## Y2Ni3B6 (space group Cmmm)
r²SCAN results
real permittivity ε′ at 633 nm: -4.8
ε2 at 633 nm: 18

## Ni2TaSn (space group P63/mmc)
r²SCAN results
real permittivity ε′ at 633 nm: 17
ε2 at 633 nm: 17

## U3Ni3Sn4 (space group I-43d)
r²SCAN results
real permittivity ε′ at 633 nm: 2.2
ε2 at 633 nm: 18

## FeRhPdCu (space group F-43m)
r²SCAN results
real permittivity ε′ at 633 nm: -2.0
ε2 at 633 nm: 40

## SrIrIn4 (space group Pmma)
r²SCAN results
real permittivity ε′ at 633 nm: 1.9
ε2 at 633 nm: 34

## Sc2IrZn (space group P4/mmm)
r²SCAN results
real permittivity ε′ at 633 nm: 1.9
ε2 at 633 nm: 14

## Y4SbAs2Te (space group P2/m)
r²SCAN+rVV10 results
real permittivity ε′ at 633 nm: 9.0
ε2 at 633 nm: 7.0

## MgIrPtGa (space group F-43m)
r²SCAN results
real permittivity ε′ at 633 nm: -3.2
ε2 at 633 nm: 17

## BaIr2Al3 (space group Cmcm)
r²SCAN results
real permittivity ε′ at 633 nm: -4.5
ε2 at 633 nm: 11

## VMoIr2 (space group P4/mmm)
r²SCAN results
real permittivity ε′ at 633 nm: 6.9
ε2 at 633 nm: 35

## Ca3Pt2In3 (space group P-62m)
r²SCAN results
real permittivity ε′ at 633 nm: -9.6
ε2 at 633 nm: 11

## HfIr2Al3 (space group Pmc21)
r²SCAN results
real permittivity ε′ at 633 nm: 8.5
ε2 at 633 nm: 16

## Ag2MgAlSe4 (space group I-4)
r²SCAN+rVV10 results
real permittivity ε′ at 633 nm: 3.7
ε2 at 633 nm: 1.3

## YZrZn4 (space group Pmmm)
r²SCAN results
real permittivity ε′ at 633 nm: -5.2
ε2 at 633 nm: 14

## ordered Sr0.5Ca0.5Sn3 (space group R-3m)
r²SCAN results
real permittivity ε′ at 633 nm: -18
ε2 at 633 nm: 30

## V2Ru3Zn (space group P4/mmm)
r²SCAN results
real permittivity ε′ at 633 nm: 18
ε2 at 633 nm: 56

## PdAlTe2 (space group R3m)
r²SCAN+rVV10 results
real permittivity ε′ at 633 nm: 3.1
ε2 at 633 nm: 5.6

## ZrTaTe4 (space group P-3m1)
r²SCAN+rVV10 results
real permittivity ε′ at 633 nm: 1.3
ε2 at 633 nm: 6.8

## TaPt5Zn4 (space group P4/mmm)
r²SCAN results
real permittivity ε′ at 633 nm: -6.0
ε2 at 633 nm: 19

## ScRh6Ga5 (space group Cmmm)
r²SCAN results
real permittivity ε′ at 633 nm: 5.7
ε2 at 633 nm: 16

## Pd6B (space group C2/c)
r²SCAN results
real permittivity ε′ at 633 nm: -8.0
ε2 at 633 nm: 18

## LaRh2Al2 (space group P4/nmm)
r²SCAN results
real permittivity ε′ at 633 nm: 0.22
ε2 at 633 nm: 19

## CaNiCu (space group Cm)
r²SCAN results
real permittivity ε′ at 633 nm: -5.5
ε2 at 633 nm: 16

## SrMgPd2Al (space group I-4m2)
r²SCAN results
real permittivity ε′ at 633 nm: -14
ε2 at 633 nm: 8.9